Simulation summary

Formula, Case, Method, Q_Bader of C (ground state) [e], "net Bader charge of the core-ionized carbon atom, core-hole charge included [e]"
low-cristobalite SiO2(101) with surface Si–CH3 species at an areal density of 4.9 nm⁻², surface C atom (bonded to 3 H and Si; 0.5 Å below the surface's top heavy atom; one of 4 alike), r2SCAN on r2SCAN+rVV10 geometries, -0.79, -1.42